Calculated properties

Compound; Case; Functional; Remark; Result
S at the coincidence-site interface joining Mo(001) to TiN(001); one solute atom per 0.79 nm², matched at 8:9 surface cells, rotated by 45°, TiN strained by -0.7% and -0.7%; RPBE; "not checked against measurements; an idealized interface, with no sites tried inside the TiN"; energy change on moving the solute from a substitutional site in bulk Mo to the most stable segregation site -2.33 eV
Si at the Σ9 symmetric tilt boundary with GB plane (114) and tilt axis [1-10] in bcc Mo; substituting for Mo 3.6 Å from the boundary plane, one solute atom per 0.84 nm²; r2SCAN meta-GGA; this method missed its lab check; segregation energy relative to a substitutional site in bulk Mo (negative = favorable segregation) -0.05 eV